DFT results

compound & system & method & remark & highest harmonic frequency of the guest (host atoms fixed) [cm⁻¹] & 2nd highest harmonic frequency of the guest (host atoms fixed) [cm⁻¹] & 3rd highest harmonic vibrational wavenumber of the guest in the rigid glass [cm⁻¹] & 4th highest harmonic normal-mode frequency of the gas species with the glass network fixed [cm⁻¹] & 5th highest harmonic normal-mode frequency of the gas species with the glass network fixed [cm⁻¹] & 6th highest harmonic normal-mode frequency of the gas species with the glass network fixed [cm⁻¹] \\
\hline
vitreous SiO2 & one Cl2 molecule, static geometry at the minimum-energy site of one simulation cell, centre 3.09 Å from the closest atom of the guest-free glass, closest contact Cl···O = 3.11 Å & r2SCAN+rVV10 & a learned potential made the glass & 550 & 120 & 110 & 70 & 50 & 50 \\
a-Si:H with 10 at.% H (H12Si108 model) & one CH4 molecule, guest stationary in the most stable position of one cell, its centre 2.25 Å from the nearest atom of the empty glass, nearest guest–host pair H–H at 2.07 Å & r2SCAN+rVV10 & a learned potential made the glass & 3130 & 3120 & 3100 & 2990 & 1520 & 1510 \\